(110)-oriented tungsten with 21.2 × 10¹⁴ hydrogen atoms/cm² added to its bare surface, recoil ejection of H from the surface, kick along the outward normal to the H atom, which has 2 H-W bonds to the surface and is outermost, 0.85 nm² cell at 0 K; r²SCAN; mean length of its H-W bonds to the surface (before the kick) 1.89 Å; Bader charge of the kicked H (before the kick) -0.33 e; mean Bader charge of the W bonded to it (before the kick) 0.52 e